formula; space group; case; theory; remark; result
In-Zn-O in the amorphous phase (In:Zn at. ratio 1:3); -; "O atom (bonded to 1 In and 3 Zn; 3.33 Å from the defect) at an O vacancy with one H 3.5 Å away (charge -1; as H on metal; the missing O was bonded to 1 In and 3 Zn; the metals nearest to the vacant site are Zn at 1.5 Å, Zn at 2.0 Å, Zn at 2.1 Å, In at 2.1 Å and In at 3.5 Å)"; HSE06 on r2SCAN geometries; "such values missed their lab check; a learned potential made the glass; it may ionize in a larger cell; metals trap two of the electrons, and in HSE06 such forms are almost never as stable as charge +1; the sign means little, as η is near 1"; ¹⁷O quadrupole coupling C_Q (eQV_zz/h) 2.96 MHz
adsorbate-free cubic-phase TaN(100) with structural distortion; -; Si atom (bonded to H and 3 Cl, and to Ta of the surface) of intact adsorbed SiHCl3, coverage 0.65 per nm²; RPBE ΔSCF on r2SCAN+rVV10 geometries; "its lab check passed, but had no case like this; the thin slab distorts; the surface is metastable, as it has a lower form; partly dissociated, with a bond stretched by over 18%; the slab is probably too thin, so it may be 0.4 eV off; at best metastable, as a reacted form is lower"; E_B(Si 2p3/2) (E_F = 0, calibrated to one experimental line) 101.22 eV
reaction Al(EtCp)Cl2* → AlCl2* + (EtCp)* on Al-terminated Ni2Al3(10-11); -; -; RPBE//rev-vdW-DF2; this method puts whole depositions too far uphill; reaction energy at infinite separation of the adsorbed species -0.26 eV
clean Ge(001)-(2×1) surface; -; band of the Ge-P stretch of PH2 bonded to Ge (one mode per cell) at the reacting site after the step PH3(g) → PH2* + H* (at the two atoms of one dimer (bare Ge and bare Ge)), 2.6 nm² cell; r2SCAN+rVV10; "not checked against measurements; the product may have lower forms"; infrared band strength per cell for out-of-plane polarisation 1.3 km/mol
the aqueous cleavage of the Hf-O bond of Hf(OH)3-OHf(OH)3 (a cluster model of HfO2) by F⁻; -; 2 further explicit waters, etchant at 1 mol/L, a path on which the metal first binds the new group; LC-ωPBE-D3(BJ)/SMD//B3LYP-D4; "this method missed its lab check; includes the metal's uptake of water; the metal may hold too few waters; forms with a further bridge, which can be much lower, were left out"; "Gibbs energy change ΔG for forming the prereaction complex from the separated reactants at 25 °C -40.1 kJ mol⁻¹; activation free energy from the separated reactants to the first transition state (Hf–F bond formation) at 25 °C -21.6 kJ mol⁻¹; Gibbs free energy of the first intermediate (bond intact, new non-water ligand on the metal) relative to the separated reactants at 25 °C -99.0 kJ mol⁻¹; ΔG‡(TS2, H transfer) measured from the separated reactants at 25 °C -50.0 kJ mol⁻¹; G(INT2) − G(separated reactants) at 25 °C (bond intact, new non-aqua ligand on the metal) -104.6 kJ mol⁻¹; Gibbs free energy of TS3 (Hf-O bond cleavage and H transfer) relative to the separated reactants at 25 °C -49.4 kJ mol⁻¹"
amorphous-phase Ga2O3; -; O atom (bonded to 4 Ga at 1.87 to 2.18 Å), defect-free, quenched sample 8; r2SCAN with semicore states; "such values missed their lab check; a learned potential made the glass"; ¹⁷O quadrupole coupling C_Q (eQV_zz/h) 2.95 MHz
gaseous BFCl2; -; name: dichlorofluoroborane; binary-encounter-Bethe (BEB) theory on G0W0 levels//ωB97X-D3(BJ); not checked against measurements; "σ_ion (total, electron impact, 15 eV) 0.669 Å²; σ_ion (total, electron impact, 20 eV) 2.52 Å²; σ_ion (total, electron impact, 30 eV) 5.47 Å²; σ_ion (total, electron impact, 50 eV) 8.12 Å²; σ_ion (total, electron impact, 70 eV) 8.80 Å²; σ_ion (total, electron impact, 100 eV) 8.71 Å²"
reaction MoH2(EtCp)2* + O* → MoH2(cyclo[C(CHCH3)CHCHCHCH])(EtCp)* + OH* on Mo(110) precovered with 9.1 O per nm²; -; 1.75 nm² cell; RPBE//rev-vdW-DF2; the clean surface's cell may differ in width; ΔΔE_TS (covered − clean, each vs. gas phase) 2.14 eV
β-Si3N4(0001), surface coverage 6.0 NH2 nm⁻² and 6.0 NH nm⁻²; -; reaction Cr(CO)6 → Cr(CO)5* + CO (neutral ligand's displacement), 1.50 nm² cell; r2SCAN+rVV10; not checked against measurements; "E_a from the adsorbed state 1.58 eV; transition-state energy relative to the separated reactants 1.15 eV; energy barrier of the reverse surface reaction, from adsorbed products 0.95 eV; effective energy barrier including the desorption step (largest climb from any state to any later state) 1.58 eV"
CoSi2-on-CoSi2(111) thermal ALD (Si termination, Co(iPr-dad)2 precursor, then SiH3N(CH3)2 reactant); -; doses: 10 Pa for 2 s then 100 Pa for 10 s, with 5 s purges, iPr-dad: 1,4-diisopropyl-1,4-diazabutadiene; a mean-field microkinetic model on rev-vdW-DF2 (worse than guessing on published processes); "this model missed its lab check; growth from the precursor alone may be false; the model has no sink for the precursor's carbon, so any that stays limits growth; no growth of CoSi2, with solid Si3N4 favoured; that may be false, as this functional puts deposition too far uphill"; "net Co atom uptake per ALD cycle at 200 °C 0.00 atoms/nm²; net Si atom uptake per ALD cycle at 200 °C 0.00 atoms/nm²"
gas-phase dissociative electron attachment e⁻ + CoCp(CO)(OH2) → CoCp(CO)⁻ + H2O; -; -; PBE0-D3(BJ)//ωB97X-D3(BJ); "not checked against measurements; a ground state's spin is unsure"; 0 K thermochemical threshold energy -0.54 eV
3C-SiC; F-43m, No. 216; complex of boron at the carbon position and hydrogen in an interstitial position (B(C)–H(i)), 3C polytype, charge 0, C2v symmetry, local vibrational mode: the 3rd highest of 3, in a phonon gap; RPBE at r2SCAN's lattice; its lab check passed, but had no case like this; harmonic wavenumber ν̃ 717 cm^-1
splitting of the Si–Si bond of the Si model cluster Si(OH)3-Si(OH)3 on reaction with the OH⁻ anion under aqueous conditions; -; 3 further explicit waters, etchant at 1 mol/L, associative path; LC-ωPBE-D3(BJ)/SMD//B3LYP-D4; this method missed its lab check; "Gibbs energy change ΔG for forming the prereaction complex from the separated reactants at 25 °C -12.0 kJ mol⁻¹; activation free energy from the separated reactants to the first transition state (Si–O bond formation) at 25 °C 25.4 kJ mol⁻¹; free energy of intermediate 1 (adduct) at 25 °C with respect to the separated reactants 8.9 kJ mol⁻¹; ΔG(TS2, Si–Si cleavage) vs. separated reactants at 25 °C 53.6 kJ mol⁻¹; G_rel of intermediate 2 after bond scission and attachment of a new group to the center (25 °C, reference: separated reactants) 20.0 kJ mol⁻¹; G_rel of the 3rd TS (2 H transfers, T = 25 °C, separated reactants as reference) 21.5 kJ mol⁻¹"
aqueous-phase oxidation of the Si-H bond of an edge Si(OH)-H unit of a Si₁₀ cage cut from crystalline silicon and terminated with H, as on Si(100), by NH3-containing H2O2; -; 3 further explicit waters, etchant at 1 mol/L, its parts already together, multistep oxidation; ωB97M-V/C-PCM//B3LYP-D4; "this method missed its lab check; the change with temperature is unreliable; probably too high, as this functional overestimates saddles with a long O-O bond"; log10 of the pseudo-first-order Eyring rate constant per bond in s⁻¹ at 80 °C and 1 mol/L preassociated etchant -1.1
In-Ga-O in the amorphous phase (In:Ga at. ratio 1:2); -; O atom (bonded to 1 In and 2 Ga at 1.83 to 2.08 Å), defect-free, quenched sample 6; r2SCAN with semicore states; "such values missed their lab check; a learned potential made the glass"; ¹⁷O quadrupole coupling C_Q (eQV_zz/h) 5.76 MHz
HfSiO4; I41/amd; Si on Hf's site next to Y on Hf's site, charge -2, spin 1/2, about C1 symmetry, nucleus: O with 2 Si at 1.65 to 1.75 Å and 1 Hf at 2.31 Å, 1.75 Å from the atom with the most spin; r2SCAN on HSE06 geometries; -; "C_Q(¹⁷O) -4.72 MHz; local spin population from Voronoi analysis 0.045 electrons"
Ga dangling bond (backed by two As and one O) with added OH near the interface of Al2O3 on cation-terminated In0.5Ga0.5As(001); -; 0.3 Å into the In0.5Ga0.5As from interface 2, the lower cation-terminated (001) face of In0.5Ga0.5As against Al2O3; HSE06; "one site in one model; the passivant also bonds to other atoms"; net spin polarization N↑ − N↓ in charge state 0 0.00 μB
ScAl; Pm-3m; free-standing 0.78 nm diameter [110] nanowire, 12 atoms per repeat, as Al6Sc6; PBEsol on rescaled r2SCAN geometries; -; electronic density of states at the Fermi energy, N(E_F) 0.731 states/(eV atom)
ferroelectric orthorhombic HfO2; -; complex of fluorine at the oxygen position and an oxygen-site vacancy (F(O)–V(O)), charge 0, spin 1/2, on the O site with 3 Hf at a mean 2.10 Å and the O site with 4 Hf at a mean 2.18 Å, about C1 symmetry, nucleus: F with 3 Hf at 2.13 to 2.33 Å, part of the defect, 2.33 Å from the atom with the most spin; HSE06; "the electron may be partly the host's own; in a test radical the isotropic part was over 25% off the all-electron value"; "¹⁹F hyperfine A-tensor eigenvalue with the smallest absolute value 136 MHz; intermediate-magnitude principal value of the ¹⁹F hyperfine tensor 136 MHz; principal fluorine-19 hyperfine coupling of greatest magnitude 199 MHz; A_FC^core(¹⁹F) -10.6 MHz"
SiMe3(NMe2) adsorbed on α-cristobalite SiO2(101) with 4.9 Cl per nm²; -; coverage 0.61 per nm², intact; HSE06-D3//r2SCAN+rVV10; not checked against measurements; binding energy to the surface (negative if bound) -0.48 eV
C dangling bond (backed by three Si, a C adatom over a second-layer C) with B in place of the C near the interface of SiO2 on the polar faces of 4H-SiC; -; 0.4 Å into the amorphous SiO2 from interface 1, the Si face, (0001), of 4H-SiC against SiO2; HISS; "one site in one model; not checked against measurements"; passivation reaction energy (negative if exothermic) exchanging atoms with α-rhombohedral B and graphite (Fermi level at mid-gap of 4H-SiC) -1.05 eV
Se-for-N substitution at a dangling-bond N back-bonded to two Si, near the Si3N4/GaN interface on the polar faces; -; 2.5 Å into the amorphous Si3N4 from interface 2, the N face, (000-1), of GaN against Si3N4; TASK; "one site in one model; the glass itself may hold the carrier; the same calculation in HSE06 missed its lab check"; trap energy E_T − E_V for the +2/+1 transition, with respect to the GaN valence band 0.87 eV
Hf0.5Zr0.5O2 (polar orthorhombic, No. 29) doped with Sc and P on 9.38% and 9.38% of the cation sites respectively; -; stress-free, one quasi-random Hf13Zr13Sc3P3O64 cell, lowest unconstrained path found for polarization reversal in 32 formula units; HSE06 on r2SCAN+rVV10 geometries; "not checked against measurements; may be too low"; polarization reversal barrier 71.4 meV per formula unit
fluorinated wurtzite ZnO(10-10), with 11.9 F per nm²; -; ligand transfer F* + SiH4 → H* + SiH3F, which hands H to a top Zn atom (originally bonded to 4 F and 1 O), 1.34 nm² cell; rev-vdW-DF2//r2SCAN+rVV10; "not checked against measurements; the surface is metastable, as it has a lower form"; "energy of adsorption before the reaction step (negative if bound) -0.23 eV; ΔE_rxn (separated reactants → separated products) 0.16 eV; ΔE_rxn (separated reactants → adsorbed products, before desorption) -0.34 eV; desorption energy (E_des) of the gas-phase product 0.49 eV; overall reaction energy for the lowest-energy surface structure found, separated reactants to separated products -0.18 eV"
otherwise H-covered Si(110); -; band of the umbrella of CH3 bonded to Si (one mode per cell) at the reacting site after the step SiH3CH3(g) → SiH2CH3* + H* (at two bonded surface atoms (bare Ge and bare Ge)), 1.3 nm² cell; rev-vdW-DF2; "not checked against measurements; the product may have lower forms"; infrared band strength per cell for out-of-plane polarisation 2.7 km/mol
Rh(hexafluoroacetylacetonate)* + O* → Rh* + CF3C(O)2CHC(CF3)O* on Rh(100); -; hfac: hexafluoroacetylacetonate; RPBE//rev-vdW-DF2; "a bond is so stretched that an adsorbate may be little more than its pieces; the saddle is only one stage's, and another may be higher; the barrier may be too low, as DFT didn't follow the whole path; the barrier may be far too high, as the path may not begin at the reactant's lowest pose; DFT didn't follow the whole path"; E_a relative to separately adsorbed reactants 1.30 eV
unpassivated (0001) face of hexagonal La2O3; -; ordered monolayer of the alcohol C4H10O (R-OH → RO* + H*, R = butyl, H* on a surface anion), 2.99 molecules per nm², 2 per cell; optB88-vdW on rev-vdW-DF2 geometries; "not checked against measurements; includes a rearrangement of the surface"; monolayer formation energy per molecule from the uncoated substrate and the vapor (negative values favorable) -1.57 eV
amorphous In-Ga-Zn oxide (In:Ga:Zn = 1:1:2); -; "O atom (neighbours Zn at 1.88 Å (which has 3 O), In at 2.12 Å (5 O), In at 2.19 Å (5 O); 2.44 Å from the defect) at an O vacancy (charge +2; the missing O was bonded to 1 In and 3 Zn; nearest metals In at 2.1 Å, Zn at 2.3 Å, Zn at 2.5 Å, Zn at 2.8 Å and Ga at 3.4 Å), 1 eV broadening, energy scale calibrated to ZnO's measured peak"; LAK with a full core hole on r2SCAN geometries; "such values missed their lab check; a learned potential made the glass"; "onset energy of the oxygen K-edge NEXAFS spectrum at the 0.25 Mb level 530.88 eV; centre of gravity of the oxygen K-edge X-ray absorption spectrum over 528–548 eV 538.14 eV; X-ray absorption peak energy E_p (O K edge, 1st of 3 peaks) 531.9 eV; position of the 2nd of 3 oxygen K-edge absorption peaks 536.4 eV; O K-edge absorption peak energy (3rd of 3 peaks) 540.2 eV"
Ga-Zn-O in the amorphous phase (Ga:Zn at. ratio 1:2); -; O atom (neighbours Zn at 1.94 Å (which has 4 O), Zn at 1.96 Å (4 O), Zn at 2.12 Å (4 O), Zn at 2.12 Å (4 O)), defect-free, quenched sample 1, 1 eV broadening, energy scale calibrated to ZnO's measured peak; r2SCAN with half a core hole; "such values missed their lab check; a learned potential made the glass"; "onset energy of the oxygen K-edge NEXAFS spectrum at the 0.25 Mb level 531.65 eV; centre of gravity of the oxygen K-edge X-ray absorption spectrum over 528–548 eV 538.55 eV; X-ray absorption peak energy E_p (O K edge, 1st of 3 peaks) 534.7 eV; position of the 2nd of 3 oxygen K-edge absorption peaks 537.8 eV; O K-edge absorption peak energy (3rd of 3 peaks) 544.6 eV"
slab model of the orthorhombic Pca21 ZrO2 (001) surface (free-standing, 6 cation layers); -; polar axis c, 1×2 cell, with 2 × (OH⁻ added on the positive face and H⁺ added on the negative face), doped with 1 Mg for Zr and 1 O vacancy per 53 Å² cell, dopants in the middle layers; r2SCAN on r2SCAN+rVV10 geometries; "not checked against measurements; the doped film is only metastable; includes a rearrangement of a face"; solution energy of Mg taking up rock-salt MgO and giving off monoclinic ZrO2 0.576 eV per Mg
hydrolysis of the Si–O bond in the SiO2 cluster model Si(OH)F2-OSiH3 by H2O in aqueous solution; -; 1 further explicit water, in pure water, associative path; r2SCAN-D4/SMD//B3LYP-D4; this method missed its lab check; ΔG_PC relative to isolated reactants (T = 25 °C) 13.2 kJ mol⁻¹
ferroelectric LiNbO3; R3c, No. 161; gadolinium at the niobium position (Gd(Nb)); HSE06; a further charge may be stable; "highest stable charge state 4 e; lowest value of q among the stable charge states -2 e"